CdSe, thin film exposing the (110) face, thickness ≈ 13 Å, S substituted for the outermost Se / PBE+D4 / calculated band gap: 1.14 eV
SrZrO3 (1 0 0) (space group Pnma), 8.7 Å thin film / GGA-PBEsol / surface energy σ: 1.26 J m⁻²
Mg2ZnO3 (space group P21/m), V_O (q = 0) defect (next to 4 Mg and 2 Zn), 24-atom supercell / PBE+D3(BJ) / calculated largest energy gap near the Fermi level: 2.021 eV / calculated highest occupied to lowest unoccupied eigenvalue gap: 2.021 eV
Zr3Si3N8 (space group R3), neutral N vacancy (next to 1 Si), 28-atom cell / r²SCAN / largest displacement of a host atom: 0.503 Å
ordered PtS0.8Se1.2 (space group P1), V_Pt (q = 0) defect (site 2 of 5), 30-atom supercell / PBE+D3(BJ) / electronic density of states near the Fermi level (within about 0.4 eV): 0.329 states/eV per atom
ZrMoS4 (space group P-6m2), S_Mo (q = 0) defect, 24-atom supercell / PBE+D3(BJ) (remark: doubtful: the average over energy may be far from the value at the Fermi level itself, and can even change the other way) / electronic density of states near the Fermi level (within about 0.4 eV): 0.354 states/eV per atom
HfWN2 (space group P-6m2) / GGA-PBEsol / electronic density of states near the Fermi level (within about 0.2 eV): 0.392 states/eV per atom / mean Fermi speed: 6.236 10⁵ m/s
CsK2GaCl6 (space group Fm-3m) / GGA-PBEsol (remark: doubtful: the cell and its end members may not have kept one structure) / ΔH_mix relative to Cs3GaCl6 (Fm-3m) and K3GaCl6 (Fm-3m): 65.83 meV per atom
Hf3CN2 (space group P-3m1), under +0.8% of biaxial strain in the (0001) plane ({111} on the underlying cubic axes) / GGA-PBEsol / electronic density of states near the Fermi level (within about 0.4 eV): 0.281 states/eV per atom
IrCu5Al6 (space group Pmmm), neutral Cu vacancy (next to 8 Al and 6 Cu), 24-atom cell, from the pure elements / GGA-PBEsol / E_f: 0.37 eV
AlN / LDA / calculated largest energy gap near the Fermi level: 4.372 eV / calculated highest occupied to lowest unoccupied eigenvalue gap: 4.372 eV; vs measured: band gap 6.28 eV
ordered Ta0.5Nb0.5As0.5P0.5 (0 1 0) (space group Imm2), 8.5 Å thin film / GGA-PBEsol / surface energy σ: 2.83 J m⁻²
CaBi2 (0 0 1) (space group Cmcm), 4.5 Å thin film / PET-OMat-S (machine-learned potential) / surface energy σ: 0.42 J m⁻²
MnNiP (0 1 0) (space group Pnma), 6.9 Å thin film / GGA-PBE / WF: 4.60 eV
B-Ta2O5, V_O (q = 0) defect (site 2 of 3), 28-atom supercell / mBJ / total spin moment ms of the cell: 0.000 μB / largest atomic spin magnetic moment: 0.000 μB
PbGe (1 1 0) (space group F-43m), 13.6 Å thin film / GGA-PBE / avg. NN distance rNN: 2.783 Å / slab thickness between the outermost nuclei: 12.09 Å / smallest interatomic separation: 2.756 Å
ordered Cd0.75Zn0.25S0.5Se0.5 (space group Cm) / PET-OMAD-S (machine-learned potential) / V/N: 24.9 Å^3/atom
Ga3P2As (space group P1), V_P (q = 0) defect (site 1 of 4), vs. pure elements, 24 atoms/cell / r²SCAN (remark: doubtful: it includes the strain energy of another functional's geometry) / E_f: 3.25 eV
AlSe (space group C2/m), sheet, 2 layers / HSE06@PBE / E_vac − E_CBM: 3.23 eV
D019 Mg3Sn / MACE-MPA-0 (machine-learned potential) / frequency of the lowest Γ-point optical mode (negative values denote imaginary frequencies): 73.00 1/cm
rock-salt SnP (0 0 1), 11.2 Å thin film / SevenNet-0 (machine-learned potential) / surface energy σ: 0.27 J m⁻²
ScInGa2O6 (space group R3) / GGA-PBEsol / bulk modulus K: 181 GPa
ZrSiO4, thin film exposing the (110) face, thickness ≈ 9 Å, S substituted for the outermost O / HSE06@PBE / E_vac − E_CBM: 3.65 eV
Ta5NbN6 (space group Cm), V_Ta (q = 0) defect (site 3 of 4), vs. pure elements, 24 atoms/cell / LDA (remark: doubtful: it includes the strain energy of another functional's geometry) / E_f: 5.08 eV
Rh2CdPb3 (space group Fmm2) / GGA-PBE / V/N: 22.0 Å^3/atom
WTi7N8 (space group P-3m1), O_i (q = 0) defect, 32-atom supercell / r²SCAN / largest displacement of a host atom: 0.796 Å
ordered Mg0.2Cd0.8Se (space group Cm) / GGA-PBEsol / calculated band gap: 0.61 eV
Mo2N (10-10) (space group P63/mmc), 9.9 Å thin film / GGA-PBE / avg. NN distance rNN: 2.134 Å / slab thickness between the outermost nuclei: 7.980 Å / smallest interatomic separation: 2.081 Å
Hf3SeS5, two-dimensional (2D) nanosheet / GLLB-SC / calculated band gap: 2.07 eV
SnSi2Ge3 (space group Pmn21) / PET-OMAD-S (machine-learned potential) / Debye temperature (elastic): 320.6 K
Ti3MoN2 (space group C2) / GGA-PBEsol / V/N: 12.2 Å^3/atom
2H-WTe2 (space group P63/mmc) / rev-vdW-DF2 / cell length a: 3.536 Å / c-axis length: 14.12 Å